- Ba₃Tl₂O₄ [R-3m]: r2SCAN ΔE_f -2.1 eV per atom
- Y₆Lu₅PbO₁₈ [Pm]: r2SCAN theoretical energy band gap 1.0 eV